DFT results

Q: What does transition-state theory on r2SCAN+rVV10 (no better than guessing on published processes) give for the initial uptake of trihydrido(trimethylamine)aluminium with no inhibitor on adsorbate-free Cu(111) against model SiOCH (methylated a-SiO$_2$, 2.8 Si-bound CH$_3$ and 1.4 OH per square nanometre) (precursor gas at 10 Pa) (remark: this method missed its lab check on sticking probabilities; first steps on ideal surfaces, not a film's selectivity; one patch of a glass that a learned potential made; the slab may have a lower form; this approach missed its lab check on selectivity; uptake on Cu(111) may be too high)?
A: The log10 of the ratio of the uptake rate on Cu(111) to that on SiOCH at 150 °C is 1.4, the log10 of the ratio of the uptake rate on Cu(111) to that on SiOCH at 250 °C is 2.1 and the log10 of the ratio of the uptake rate on Cu(111) to that on SiOCH at 350 °C is 2.5.